{"formula": "H2 adsorbed on Al-terminated Al3Ti(110) precovered with 11.4 Cl per nm²", "case": "1.4 nm² cell", "xc": "RPBE//rev-vdW-DF2", "remark": "the same calculation in rev-vdW-DF2 missed its lab check on clean surfaces; the surface itself rearranges; an adsorbed state may be short-lived; the layer has a lower arrangement that the search missed; may include a further rebuilding of the surface", "adsorption energy, with more negative values meaning stronger binding [eV]": 0.02, "adsorption energy relative to that on the clean surface (positive = destabilized) [eV]": 0.01}
{"formula": "near-interface O interstitial in SiO2/Si(111)", "case": "2.8 Å into the Si from interface 1, bonded to 2 Si at charge 0", "xc": "TASK", "remark": "one site in one model; shallow levels aren't counted", "charge state of lowest formation energy over the whole Si band gap [e]": 0.00}